Computed values

Task: estimate the PET-OMat-S (machine-learned potential) result for N3Ti2W2 (I4/mmm).
Answer: minimum optical phonon frequency ω_min at the Γ point (imaginary modes negative) 76.06 cm⁻¹

Q: What does HSE06 give for CN2TiV2 (P-3m1)?
A: The minimum optical phonon frequency ω_min at the Γ point (imaginary modes negative) is 164.8 cm⁻¹.

Q: What does r2SCAN give for KRbS5 (Cm)?
A: The minimum optical phonon frequency ω_min at the Γ point (imaginary modes negative) is 35.56 cm⁻¹, the ε_∞ (isotropic average) is 3.294 and the long-wavelength refractive index n_∞ averaged over polarisation directions is 1.815.

Task: estimate the rev-vdW-DF2 result for TaSe2 (R-3m) (+3.38% shear strain between [1-100] and [11-20]).
Answer: minimum optical phonon frequency ω_min at the Γ point (imaginary modes negative) 143.3 cm⁻¹